DFT results

With r2SCAN, we obtain for C16H11N3 (P-1) (at p = 3 GPa) a hole eff. mass (directional harmonic avg.) of 1.659 m_e.